{"formula": "Ni2Pt3Hg2", "sg": "Cmmm", "xc": "DFT-r2SCAN", "remark": "the magnetic order is undecided", "largest atomic magnetic moment [Bohr magnetons]": 1.03, "magnetisation μ0M [T]": 0.29, "magnitude of the spin polarisation P at the Fermi energy [%]": 60, "ferromagnetic stabilization energy relative to the lowest competing magnetic order [meV per magnetic atom]": 0.0}
{"formula": "Er3As5O12", "sg": "P1, triclinic", "xc": "DFT-r2SCAN", "E_form [eV atom⁻¹]": -2.4}
{"formula": "Sr3Ca(O2)4", "sg": "P4/mmm, tetragonal", "xc": "DFT-r2SCAN", "net magnetic moment μ [Bohr magnetons per atom]": 0.0}
{"formula": "MgZnTe2", "sg": "R3m, rhombohedral", "xc": "r2SCAN+rVV10", "mass density [g cm⁻³]": 4.66, "formation energy with respect to competing phases [meV/atom]": 24, "atomisation energy per atom [eV atom⁻¹]": 2.88}
{"formula": "CsBiMo2O8", "sg": "Pccm, orthorhombic", "xc": "DFT-HSE06", "computed direct band gap [eV]": 3.55, "computed band gap including spin-orbit coupling [eV]": 3.26}
{"formula": "TlIn7Te8Se4", "sg": "P1, triclinic", "xc": "r2SCAN+rVV10", "modulus of elasticity in shear [GPa]": 12, "Young's modulus [GPa]": 31}
{"formula": "Mg31BeSe32", "sg": "P-43m, cubic", "case": "element: Be", "xc": "r2SCAN, harmonic", "RMS displacement of Be along one axis at 298 K (r2SCAN) [Å]": 0.118}
{"formula": "Ru2NbGe", "sg": "I4/mmm, tetragonal", "xc": "DFT-r2SCAN", "net magnetic moment μ [Bohr magnetons per atom]": 0.0}
{"formula": "BaLaNd3Au4", "sg": "Pmmn, orthorhombic", "xc": "DFT-r2SCAN", "mass density [g cm⁻³]": 9.05, "formation energy with respect to competing phases [meV/atom]": 33, "electronic density of states at the Fermi level N(EF) [per eV per atom]": 0.83}
{"formula": "CmZnPO", "sg": "R-3m", "xc": "DFT-r2SCAN", "E_form [eV atom⁻¹]": -2.0}
{"formula": "(01-18)-oriented Y2Ni2S surface", "sg": "R-3m, rhombohedral", "xc": "DFT-PBEsol", "workfunction [eV]": 3.6}
{"formula": "(NH4)6Tl3Mg8OsF27", "sg": "R-3", "case": "(01-12) surface", "xc": "DFT-r2SCAN", "E_surf [J/m2]": 0.6}
{"formula": "Ruddlesden-Popper Sr3Fe2O6", "sg": "I4/mmm", "case": "interstitial O", "xc": "r2SCAN+U", "partial atomic volume of a single added O atom [Å3]": 1.2, "change in total magnetization of the cell upon insertion of one O atom [Bohr magnetons]": 0.91}
{"formula": "(10-10)-oriented Al3VN4 surface", "sg": "P63/mmc, hexagonal", "xc": "DFT-r2SCAN", "workfunction [eV]": 3.1}
{"formula": "Li2CO3·H2O", "sg": "P21/c, monoclinic", "xc": "r2SCAN+rVV10", "E_form [eV atom⁻¹]": -1.7}
{"formula": "B2 RuGa", "sg": "Pm-3m", "case": "(211) surface", "xc": "DFT-r2SCAN", "E_surf [J/m2]": 2.2}